* rhombohedral Ba2CaPd9 [R-3m]: r²SCAN magnitude of the Ca quadrupole coupling constant 3.18 MHz, highest Ca NQR frequency 0.681 MHz
* orthorhombic AlCoV [Cmcm]: r²SCAN magnitude of the Co quadrupole coupling constant 34.7 MHz, highest Co NQR frequency 7.37 MHz, EFG tensor eigenvalue V_zz for Al 0.65 ×10²¹ V/m², asymmetry parameter η of the Al EFG tensor 0.31, magnitude of the Al quadrupole coupling constant 2.30 MHz, highest Al NQR frequency 0.679 MHz
* rhombohedral Bi6MoO12 [R-3]: r²SCAN magnitude of the Mo quadrupole coupling constant 0.308 MHz, highest Mo NQR frequency 0.092 MHz
* rhombohedral Ba2BiO6Sb [R-3]: r²SCAN magnitude of the Bi quadrupole coupling constant 3.60 MHz, highest Bi NQR frequency 0.600 MHz, EFG tensor eigenvalue V_zz for Sb 0.135 ×10²¹ V/m², asymmetry parameter η of the Sb EFG tensor 0.00, magnitude of the Sb quadrupole coupling constant 1.78 MHz, highest Sb NQR frequency 0.533 MHz